DFT results

CsHg2UI6 (space group R-3) was studied in r2SCAN+U, where its shortest U–I bond length equals 2.93 Å, its shortest Cs–I bond length equals 3.89 Å and its shortest Cs–Hg bond length equals 3.95 Å.
orthorhombic TaAcSr<sub>2</sub>N<sub>4</sub> (space group Pmn2<sub>1</sub>) was studied in r²SCAN, where its shortest Ta–N bond length equals 1.93 Å, its shortest Ac–N bond length equals 2.41 Å and its shortest Sr–N bond length equals 2.43 Å.
Within r²SCAN, orthorhombic AlCo<sub>2</sub>Ho<sub>2</sub> (space group Immm) is found to have a first-neighbor distance r(Co–Co) of 2.27 Å, a shortest Co–Al bond length of 2.55 Å and a shortest Ho–Co bond length of 2.90 Å.
triclinic C<sub>20</sub>H<sub>20</sub>N<sub>2</sub>O<sub>8</sub> (space group P-1) was studied in r2SCAN+rVV10, where its shortest H–O bond length equals 1.05 Å, its shortest C–H bond length equals 1.08 Å, its shortest H–N bond length equals 1.08 Å, its shortest C–O bond length equals 1.23 Å and its first-neighbor distance r(C–C) equals 1.34 Å.
monoclinic Ni<sub>4</sub>Fe<sub>2</sub>Ca<sub>3</sub> (space group C2/m) was studied in r²SCAN, where its shortest Fe–Ni bond length equals 2.35 Å, its first-neighbor distance r(Ni–Ni) equals 2.39 Å and its shortest Ca–Ni bond length equals 2.88 Å.
orthorhombic Au<sub>3</sub>Sb (space group Pnma) was studied in r²SCAN, where its first-neighbor distance r(Au–Au) equals 2.78 Å and its shortest Au–Sb bond length equals 2.84 Å.
tetragonal AlPt<sub>3</sub>Ca<sub>2</sub>Si<sub>4</sub> (space group P-4m2) was studied in r²SCAN, where its shortest Pt–Si bond length equals 2.40 Å, its shortest Al–Si bond length equals 2.54 Å and its shortest Ca–Si bond length equals 3.12 Å.
cubic ZnRhZrSc (space group F-43m) was studied in r²SCAN, where its shortest Sc–Rh bond length equals 2.85 Å, its shortest Sc–Zn bond length equals 2.85 Å and its shortest Zr–Rh bond length equals 2.85 Å.
orthorhombic CuY<sub>2</sub>Si<sub>3</sub> (space group Imm2) was studied in r²SCAN, where its shortest Cu–Si bond length equals 2.26 Å, its first-neighbor distance r(Si–Si) equals 2.32 Å, its shortest Y–Si bond length equals 3.02 Å and its shortest Y–Cu bond length equals 3.04 Å.
Within r2SCAN+rVV10, monoclinic La<sub>8</sub>Si<sub>3</sub>Sb<sub>3</sub> (space group C2) is found to have a shortest La–Si bond length of 3.05 Å and a shortest La–Sb bond length of 3.19 Å.
Within r2SCAN+rVV10, orthorhombic Sn<sub>2</sub>In<sub>2</sub>KCl<sub>7</sub> (space group Imm2) is found to have a shortest Sn–Cl bond length of 2.54 Å, a shortest In–Cl bond length of 2.82 Å and a shortest K–Cl bond length of 3.33 Å.
hexagonal RuMg<sub>2</sub>NaH<sub>7</sub> (space group P6<sub>3</sub>/mmc) was studied in r²SCAN, where its shortest Ru–H bond length equals 1.68 Å, its shortest Mg–H bond length equals 2.04 Å and its shortest Na–H bond length equals 2.34 Å.
Ba5Pt (space group Pmma) was studied in r²SCAN, where its shortest Ba–Pt bond length equals 3.18 Å and its first-neighbor distance r(Ba–Ba) equals 3.87 Å.
Within r²SCAN, monoclinic SnIrSr<sub>4</sub> (space group C2/c) is found to have a shortest Sr–Ir bond length of 3.10 Å and a shortest Sr–Sn bond length of 3.42 Å.
tetragonal RhMgCa<sub>2</sub>Ba (space group P4/mmm) was studied in r²SCAN, where its shortest Mg–Rh bond length equals 2.68 Å, its shortest Ca–Rh bond length equals 2.77 Å and its shortest Ba–Ca bond length equals 3.86 Å.
cubic Fe<sub>4</sub>WHf (space group F-43m) was studied in r²SCAN, where its first-neighbor distance r(Fe–Fe) equals 2.42 Å, its shortest Hf–Fe bond length equals 2.86 Å and its shortest W–Fe bond length equals 2.86 Å.